DFT (PBEsol) gives tetragonal CdAlGaS4 (I-4, #82) a ρ of 3.625 g/cm³, a ⟨dNN⟩ of 2.303 Å, a cell parameter a of 5.528 Å, a lattice parameter c of 10.12 Å, a mean bond length at the Ga site for 4-fold coordination of 2.284 Å and a mean bond length at the Al site for 4-fold coordination of 2.263 Å. DFT-LDA gives rhombohedral ScInAl2O6 (R3, #146) a ρ of 5.283 g/cm³, a ⟨dNN⟩ of 1.910 Å, a cell parameter a of 5.070 Å, a lattice parameter c of 13.12 Å, a mean bond length at the In site for 6-fold coordination of 2.176 Å and a mean bond length at the Sc site for 6-fold coordination of 2.113 Å. DFT (PBEsol) gives Sn3PtSe8 (R-3m) a ρ of 6.358 g/cm³, a ⟨dNN⟩ of 2.596 Å, a cell parameter a of 7.629 Å, a lattice parameter c of 18.39 Å and a mean bond length at the Se site for 3-fold coordination of 2.661 Å. DFT (PBEsol) gives Al3InC2O2 (P3m1) a ρ of 4.203 g/cm³, a ⟨dNN⟩ of 1.956 Å, a cell parameter a of 3.354 Å, a lattice parameter c of 10.21 Å, a mean bond length at the In site for 4-fold coordination of 2.148 Å and a mean bond length at the Al site for 4-fold coordination of 1.974 Å. DFT (PBE) predicts that tetragonal Cd2TeSe (P-4m2, #115) has a ρ of 5.489 g/cm³, a ⟨dNN⟩ of 2.738 Å, a mean bond length at the Te site for 4-fold coordination of 2.829 Å and a mean bond length at the Se site for 4-fold coordination of 2.708 Å. DFT (PBE) gives monoclinic InSbSeTe2 (Pm, #6) a ρ of 5.957 g/cm³, a ⟨dNN⟩ of 2.890 Å, a cell parameter a of 7.278 Å, a b-axis lattice constant of 4.239 Å, a lattice parameter c of 10.53 Å and a β angle of the conventional unit cell of 101.6 degrees. r2SCAN meta-GGA predicts that monoclinic Cs4Bi2AsCl3 (Cm, #8) has a ρ of 3.834 g/cm³, a ⟨dNN⟩ of 3.121 Å, a cell parameter a of 11.88 Å, a b-axis lattice constant of 9.944 Å, a lattice parameter c of 9.505 Å and a β angle of the conventional unit cell of 119.3 degrees. DFT (PBEsol) predicts that Cd6Te2S3Se (Cm) has a ρ of 5.409 g/cm³, a ⟨dNN⟩ of 2.595 Å, a cell parameter a of 15.94 Å, a b-axis lattice constant of 4.315 Å, a lattice parameter c of 10.23 Å and a β angle of the conventional unit cell of 105.5 degrees.